Calculated properties

LiNbO3-type LiTaO3, F(i), μi = μi(pure element) for every species / r2SCAN with HSE06 band edges (remark: a lower state may be missing; not checked against measurements) / defect formation energy E^f for a mid-gap Fermi level -0.51 eV / most stable charge state with the Fermi level at midgap -1 e
Ru–I pair (neutral atoms, isolated), lowest-lying state found, measured from the free-atom dissociation limit / scalar-relativistic PBE0 (remark: not checked against measurements) / potential energy of interaction with the atoms 2.4 Å apart -2.731 eV